Simulation summary

Task: estimate the r2SCAN+U result for La2 Ni1 O6 Ru1 (P2₁/c).
Answer: phonon band center 301 cm-1, Debye characteristic temperature from the first moment of the phonon spectrum 577 K, largest phonon DOS gap 11 cm-1, zero-point energy correction 55.9 meV per atom and constant-volume specific heat capacity at 298 K 0.384 J/g·K

Q: What does DFT (r2SCAN) give for gadolinium oxyorthosilicate (C2/c)?
A: The gadolinium phonon band centre is 137 cm-1, the silicon phonon band centre is 591 cm-1 and the oxygen phonon band centre is 452 cm-1.

Task: estimate the r2SCAN+rVV10 result for In3AlSb4 (I-42m).
Answer: indium phonon band centre 115 cm-1, aluminum phonon band centre 271 cm-1 and antimony phonon band centre 122 cm-1

Q: What does DFT (r2SCAN) give for Ag3 C6 K1 Mn1 N6 (P312)?
A: The potassium phonon band centre is 118 cm-1, the silver phonon band centre is 89 cm-1, the manganese phonon band centre is 167 cm-1, the carbon phonon band centre is 631 cm-1 and the nitrogen phonon band centre is 529 cm-1.

Q: What does r2SCAN+U give for Co1 La1 O6 Se1 (P312)?
A: The lanthanum phonon band centre is 122 cm-1, the cobalt phonon band centre is 351 cm-1, the selenium phonon band centre is 329 cm-1 and the oxygen phonon band centre is 482 cm-1.

Q: What does DFT (r2SCAN) give for Ca1 Co1 N2 Sr1 (C2/m)?
A: The strontium phonon band centre is 135 cm-1, the calcium phonon band centre is 211 cm-1, the cobalt phonon band centre is 218 cm-1 and the nitrogen phonon band centre is 416 cm-1.

Q: What does DFT (r2SCAN) give for As2 O6 Sr1 (P-31m)?
A: The strontium phonon band centre is 134 cm-1, the arsenic phonon band centre is 320 cm-1 and the oxygen phonon band centre is 505 cm-1.

Q: What does r2SCAN+U give for InCrF4 (C2/c)?
A: The indium phonon band centre is 67 cm-1, the chromium phonon band centre is 333 cm-1 and the fluorine phonon band centre is 289 cm-1.